- cubic perovskite BaCrO₃: PET-OMat-S (machine-learned potential) (remark: not the ground state) bulk modulus K 139 GPa
- trigonal Al₈Te₄Se₃S (P3m1, no. 156), -3.6% biaxial strain in the (0001) plane, other dimensions held: HSE06@PBE calculated energy band gap 1.20 eV
- tetragonal SrLaGaO₄ (I4mm, no. 107), +2% uniaxial strain along [110], other dimensions held: PBE0@PBE calculated lowest direct band-gap energy E_dir 6.188 eV
- ZnTe (P63mc): PBEsol density ρ 5.732 g/cm^3, average nearest-neighbor distance ⟨dNN⟩ 2.626 angstrom, a 4.288 angstrom, c-axis length 14.05 angstrom, ⟨dNN⟩ (Te site, 4-fold coordination) 2.628 angstrom; vs lab value: ZnTe (F-43m): density 5.7 g/cm³ (300 K)
- ScInO3 (R3c), +2% biaxial strain in the (0001) plane: PBEsol out-of-plane strain ε⊥ for the (0001) orientation -1.992 %
- tetragonal SrScB₄C₄ (P4/m, no. 83): PET-OMAD-S (machine-learned potential) V/N 10.1 Å3/atom
- MoTe₂, two-dimensional structure, +1.6% biaxial strain in its plane: PBE DOS near EF (about ±0.2 eV) 0.234 states/eV per atom
- orthorhombic Fe₄Co₃Mn (Cmmm, no. 65): PBE V/N 11.6 Å3/atom
- tetragonal Fe₂Pt₃Ni₃ (P4̄m2, no. 115): PET-OMat-S (machine-learned potential) V/N 12.9 Å3/atom
- rhombohedral Ge₇SeTe₆ (R3, no. 146), -3.6% biaxial strain in the (0001) plane, other dimensions held: PBEsol E_strain 27.32 meV/atom, average in-plane stress (tensile positive) -4.887 GPa
- ilmenite TiFeO₃, +2.25% shear strain between [1-100] and [0001]: PBEsol average nearest-neighbor distance ⟨dNN⟩ 1.918 angstrom, shortest Fe nearest-neighbour distance 2.014 angstrom, longest Fe bond length in the first coordination shell 2.165 angstrom
- cubic SnC (Fm3̄m, no. 225): PBEsol bulk modulus K 147 GPa
- tetragonal AuGaTe₂ (I4/mcm, no. 140): PBE a 7.652 angstrom, c-axis length 6.910 angstrom, density ρ 8.567 g/cm^3, average nearest-neighbor distance ⟨dNN⟩ 2.857 angstrom
- cubic CeOSe (F4̄3m, no. 216), on the lattice of CeOS: HSE06 calculated lowest direct band-gap energy E_dir 2.489 eV
- cubic Laves phase LuAl₂, +1.5% biaxial strain in the (001) plane, other dimensions held: PBEsol DOS near EF (about ±0.2 eV) 0.594 states/eV per atom
- cubic Mg₇Ti (Fm3̄m, no. 225): PBE net magnetic moment μ 0.20 Bohr magnetons per atom